Computed values

crystal; symmetry; system; theory; remark; result
tetragonal Cs2SeF2Cl4; I4/mmm; +2.25% uniaxial strain along [110], other dimensions held; DFT-LDA; -; "ΔE vs. the undeformed cell 1.431 meV per atom; uniaxial stress (tension positive) 0.799 GPa"
CaAg2SeTe; P3m1; -; PET-OMAD-S (machine-learned potential); -; "G_VRH 17.58 GPa; Young's modulus E in the Hill approximation 47.36 GPa; c11 80.08 GPa; c12 40.61 GPa; c13 37.23 GPa; c33 73.85 GPa"
rhombohedral ScHfN2; R-3m; -; GGA-PBEsol; without LO-TO splitting; top zone-centre optical mode 593 cm⁻¹
orthorhombic ordered Sc0.5In0.5N; Pmmn; -; PET-OMat-S (machine-learned potential); -; ΔE_f -0.82 eV atom⁻¹
tetragonal FeCo2NiN; P4/mmm; -; PBEsol+SOC; -; magnetic moment 1.19 Bohr magnetons per atom
AgAlS2; R-3m; +1% biaxial strain in the (0001) plane; WC; -; "ΔE vs. the undeformed cell 1.628 meV per atom; ⟨σ_∥⟩ (tension positive) 1.298 GPa"
ZrFe4Au; F-43m; -0.5% biaxial strain in the (001) plane; GGA-PBEsol; -; "density of states within about 0.2 eV of the Fermi energy 1.040 states/eV per atom; spin polarisation in the vicinity of the Fermi level -47.09 %; largest single-site spin moment (m_max) 1.975 μ_B; ΔE vs. the undeformed cell 0.670 meV per atom; ⟨σ_∥⟩ (tension positive) -1.517 GPa"
YCoC2; Amm2; -; SCAN+rVV10; -; "density of states within about 0.2 eV of the Fermi energy 0.355 states/eV per atom; Fermi velocity averaged over the Fermi surface 2.315 10⁵ m/s"